Q: What does r2SCAN+rVV10 give for Ba4Pt (space group P2/m)?
A: The intraband plasma frequency is 1.91 eV, the square root of the mean-square Fermi velocity is 3.89 ×10⁵ m/s, the bulk resistivity × electron mean free path is 55.3 ×10⁻¹⁶ Ω m², the lowest Drude plasma frequency is 1.55 eV, the max. plasma freq. is 2.25 eV and the ρλ product along the best axis is 39.7 ×10⁻¹⁶ Ω m².

Q: What does r2SCAN+U give for MoMgCsF6 (space group No. 74)?
A: The convex hull distance ΔE_hull is 0.0 meV atom⁻¹ and the volumetric mass density is 4.11 g/cc.

Q: What does DFT (r2SCAN) give for TiCo6Al (space group P4/mmm)?
A: The intraband plasma frequency is 3.71 eV, the square root of the mean-square Fermi velocity is 3.68 ×10⁵ m/s, the bulk resistivity × electron mean free path is 14.4 ×10⁻¹⁶ Ω m², the lowest Drude plasma frequency is 3.14 eV, the max. plasma freq. is 3.97 eV and the ρλ product along the best axis is 12.3 ×10⁻¹⁶ Ω m².

Q: What does DFT (r2SCAN) give for MnNi2PdN (space group P4/mmm)?
A: The real part of the dielectric function at 633 nm is -2.7 and the ε″(633 nm) is 16.

Task: estimate the DFT (r2SCAN) result for Re2Zr4N (space group No. 227).
Answer: intraband plasma frequency 2.25 eV, square root of the mean-square Fermi velocity 2.27 ×10⁵ m/s and bulk resistivity × electron mean free path 24.1 ×10⁻¹⁶ Ω m²

Q: What does DFT (r2SCAN) give for La2H3P3O9 (space group No. 62)?
A: The ΔE_f is -2.48 eV/atom.

Q: What does DFT (r2SCAN) give for La3NiC4 (space group C2/m)?
A: The 450 nm reflectance is 36 %, the 550 nm reflectance is 45 %, the 633 nm reflectance is 54 % and the 650 nm reflectance is 54 %.

Task: estimate the r2SCAN+rVV10 result for C10H20MoN2O2 (space group No. 2).
Answer: convex hull distance ΔE_hull 113 meV atom⁻¹, cohesive energy (E_coh) 4.43 eV/atom and volumetric mass density 1.73 g/cc

Q: What does DFT (r2SCAN) give for witherite (BaCO3) (space group Pnma)?
A: The pressure coefficient of the band gap dE_g/dP is 12.3 meV/GPa, the calculated band gap volume deformation potential is -0.61 eV, the calculated a_V (lowest direct gap) is -0.61 eV and the modulus of hydrostatic compression is 49.9 GPa.
In the lab, BaCO3 (Pnma) shows a bulk modulus of 50 GPa (witherite, isothermal, pressure derivative assumed 4, DAC compression).

Task: estimate the r2SCAN+rVV10 result for InBa2Te4 (space group No. 2).
Answer: convex hull distance ΔE_hull 17 meV atom⁻¹, cohesive energy (E_coh) 3.82 eV/atom, volumetric mass density 5.57 g/cc and formation energy E_f calculated with spin–orbit coupling (SOC) -1.369 eV/atom

Q: What does DFT (r2SCAN) give for TaFe4Co (space group F-43m)?
A: The ⟨V_Bader⟩(Ta) is 14.4 Å3, the ⟨V_Bader⟩(Fe) is 11.9 Å3 and the ⟨V_Bader⟩(Co) is 13.0 Å3.

Q: What does DFT (r2SCAN) give for AlTaAu2 (space group No. 99)?
A: The real part of the dielectric function at 633 nm is 3.7 and the ε″(633 nm) is 23.

Task: estimate the r2SCAN+U result for CaMnS2O8 (space group No. 12).
Answer: CBM effective mass 7.10 m₀

Task: estimate the DFT (r2SCAN) result for CaNp(PO4)2 (space group C2).
Answer: electron effective mass along a 13 m₀ and effective electron mass in the b direction 29 m₀

Task: estimate the r2SCAN+U+rVV10 result for CrCo2KCl8 (space group No. 148).
Answer: electron effective mass m_n* (density of states) 14 m₀, effective conduction band density of states (300 K) 1.3e+21 per cm³, energy separation to the next conduction band of the same spin 0.00 eV, E_CBM(opposite spin) − E_CBM 1.28 eV, m_h 6.5 m₀ and hole DOS effective mass 7.1 m₀

Task: estimate the hybrid DFT (HSE06) result for CsAuSnS3 (space group C2/m).
Answer: calculated smallest direct gap 2.63 eV, calculated fundamental gap including spin–orbit effects 2.46 eV and calculated lowest direct energy gap with spin–orbit effects 2.56 eV

Task: estimate the r2SCAN+rVV10 result for C18H8N4O2 (space group C2/m).
Answer: ⟨V_Bader⟩(C) 8.9 Å3, ⟨V_Bader⟩(H) 5.6 Å3, ⟨V_Bader⟩(O) 17.9 Å3 and ⟨V_Bader⟩(N) 15.0 Å3

Task: estimate the DFT (r2SCAN) result for Ni2Hf6S (space group No. 12).
Answer: principal component of the electric field gradient at the nickel site 6.37 ×10²¹ V/m², electric field gradient asymmetry η at the nickel nucleus 0.26, size of the Ni NMR quadrupolar coupling C_Q 25.0 MHz, highest NQR transition frequency for Ni 12.6 MHz, principal component of the electric field gradient at the sulfur site -0.95 ×10²¹ V/m² and electric field gradient asymmetry η at the sulfur nucleus 0.99

Task: estimate the DFT (r2SCAN) result for Co2Ga3 (space group P-3m1).
Answer: shear modulus 75.6 GPa, Young's modulus 192 GPa, ν 0.27, volumetric mass density 8.06 g/cc, modulus of hydrostatic compression 141 GPa and A^U 0.40

Task: estimate the r2SCAN+U result for CrTlFr2F6 (space group No. 225).
Answer: Weiss temperature -1.3 K

Q: What does DFT (r2SCAN) give for Pd2Ni7As2 (space group No. 2)?
A: The net magnetization is 0.00 μB/atom.

Task: estimate the DFT (r2SCAN) result for In2RuSc5 (space group No. 55).
Answer: spectral extent of optical hyperbolicity 0.00 eV and mean ε2 over 800–2500 nm (interband only, no Drude term) 38

Q: What does DFT (r2SCAN) give for Au2Cu3Pd (space group No. 65)?
A: The ⟨V_Bader⟩(Pd) is 15.8 Å3, the ⟨V_Bader⟩(Cu) is 11.0 Å3 and the ⟨V_Bader⟩(Au) is 17.8 Å3.

Task: estimate the r2SCAN+rVV10 result for C7H6CuN5 (space group No. 4).
Answer: shear modulus 5.9 GPa, Young's modulus 16.3 GPa, ν 0.38, volumetric mass density 1.93 g/cc, modulus of hydrostatic compression 16.8 GPa and A^U 13